formula & space group & system & expt. & theory & remark & ΔHf [eV atom⁻¹] \\
\hline
SnHgSe2 & P-4m2 & - & - & DFT-PBEsol & - & -0.12 \\
CS2 & Ima2, orthorhombic & - & - & DFT-PBEsol & - & 0.55 \\
tetragonal PbTiO3 & - & - & formation enthalpy -286.5 kcal/mol (distorted CaTiO3 type, 298 K) & DFT-r2SCAN & doubtful: it includes the strain energy of another functional's geometry & -2.52 \\
TaSbO5 & P2/m & - & - & DFT-PBE & doubtful: it includes the strain energy of another functional's geometry & -1.83 \\
ZnMn4O8 & R-3m, rhombohedral & - & - & DFT-PBEsol & - & -1.64 \\
4H-SiC & P6_3mc, hexagonal & initial symmetry P63mc & formation enthalpy -66.6 kJ/mol, or -0.345 eV/atom (4H) & PET-OMAD-S+D3(BJ) (machine-learned potential) & - & -0.31 \\
ordered InSe0.5S0.5 & P-1, triclinic & - & - & PBE+D3(BJ) & - & -0.53 \\
Co4NiSi10 & I4/m & - & - & DFT-PBE & - & -0.47 \\
ordered CaZr0.5Ti0.5O3 & P4/mmm, tetragonal & - & - & DFT-PBE & doubtful: it includes the strain energy of another functional's geometry & -3.08 \\
LiV8Ag3 & P4/mmm, tetragonal & - & - & DFT-PBE & - & 0.38 \\
Na5AuSb2 & R-3m & - & - & DFT-PBE & - & -0.45 \\
Ba2Zr2Co3O8 & I4/mmm, tetragonal & - & - & DFT-PBEsol & - & -1.92 \\
NaMnAsO4 & Pnma & - & - & PBE+U & - & -2.03 \\
Zr3CrN4 & Pm-3m & - & - & DFT-PBE & doubtful: it includes the strain energy of another functional's geometry & -1.47 \\
Li2Sb2O3Te3 & R3, rhombohedral & - & - & DFT-PBEsol & - & -0.96 \\
In2TeP & Imma, orthorhombic & - & - & DFT-PBE & - & -0.04 \\
CuSn2ZnO4 & P4mm & - & - & SevenNet-0 (machine-learned potential) & doubtful: it includes the strain energy of another functional's geometry & -1.05 \\
NbSiC2 & P3m1, trigonal & - & - & WC & doubtful: it includes the strain energy of another functional's geometry & 0.06 \\
Zr3SiO8 & Amm2 & - & - & DFT (LDA) & doubtful: it includes the strain energy of another functional's geometry & -3.46 \\
La2YAl3O9 & P4/mmm, tetragonal & - & - & DFT-r2SCAN & - & -3.58 \\
BiSbCl & Cm, monoclinic & - & - & PBE+D3(BJ) & - & -0.38 \\
AlB6N7 & Fmm2, orthorhombic & - & - & PBE+D3(BJ) & - & -1.15 \\
ordered InTe0.5S0.5 & Fmmm, orthorhombic & - & - & DFT-r2SCAN & - & -0.46 \\
HfGe3O8 & P-42m, tetragonal & - & - & DFT-r2SCAN & - & -2.11 \\